Simulation summary

BaCaTi2O6 [Amm2] was studied in r2SCAN, where its rms displacement along one axis at 0 K (Ba) equals 0.034 Å, its rms displacement along one axis at 0 K (Ca) equals 0.051 Å, its rms displacement along one axis at 0 K (Ti) equals 0.038 Å and its rms displacement along one axis at 0 K (O) equals 0.059 Å.
Within r2SCAN+U, MnFeTi2O6 [P1] is found to have a rms displacement along one axis at 0 K (Mn) of 0.043 Å, a rms displacement along one axis at 0 K (Fe) of 0.042 Å, a rms displacement along one axis at 0 K (Ti) of 0.039 Å and a rms displacement along one axis at 0 K (O) of 0.054 Å.